In$_2$AlN$_2$P (Pm), Se$_\text{P}$ (next to 4 In), 1 out of 4 / HSE06 hybrid DFT / density of states N(E) averaged over approximately E$_F$ ± 0.4 eV 0.115 states/eV per atom
YNb$_2$B$_6$ (P6/mmm) / HSE06 hybrid DFT (remark: doubtful: it includes the strain energy of another functional's geometry) / formation energy -0.8 eV/atom
CaTiP2O8 (C2/m), neutral P vacancy, 36-atom cell / HSE06 hybrid DFT / mean outward relaxation of the nearest neighbours around the defect -0.318 angstrom / max. displacement of host atoms 1.590 angstrom
MnFeB$_3$(001) surface (Cmcm), film 8.8 angstroms in thickness / HSE06 hybrid DFT / density of states N(E) averaged over approximately E$_F$ ± 0.2 eV 0.215 states/eV per atom / spin polarization ratio near the Fermi energy -0.42 % / maximum spin magnetic moment on a single atom 3.411 μ_B
La$_2$PdSi$_3$ (P6/mmm) / HSE06 hybrid DFT / density of states N(E) averaged over approximately E$_F$ ± 0.4 eV 0.347 states/eV per atom
BeZn$_3$Se$_4$ (P$\bar{4}$3m), S$_\text{Se}$, 1 out of 16 / HISS / computed largest eigenvalue gap in the neighborhood of the Fermi level 3.507 eV / computed energy separation between the highest filled and lowest empty states 3.507 eV
Sc$_5$InN$_6$ (Pmmm), N$_\text{i}^{0}$, calculated in a cell of 48 atoms / r2SCAN meta-GGA / max. displacement of host atoms 0.633 angstrom
Fr$_2$Pd$_3$Te$_4$ (Fmmm) / HSE06 hybrid DFT / computed largest eigenvalue gap in the neighborhood of the Fermi level 1.355 eV / computed energy separation between the highest filled and lowest empty states 1.355 eV